Task: estimate the SevenNet-l3i5 (machine-learned potential) result for ilmenite-type LiNbO3.
Answer: total energy with respect to the R-3c structure -13.80 meV atom⁻¹